| Formula | System | Functional | Remark | ω_max of H (harmonic) [cm^-1] | net charge on H by Bader partitioning [e] |
|---|---|---|---|---|---|
| H interstitial defect in a low-density amorphous InGaZnO4 network (5.53 g cm⁻³) | H attached to both Ga (1.62 Å) and Zn (2.02 Å), 2.44 Å from the closest O, charge state q = -1 | DFT (r2SCAN) | a learned potential made the glass; this method's wavenumbers just missed their lab check | 1686 | -0.46 |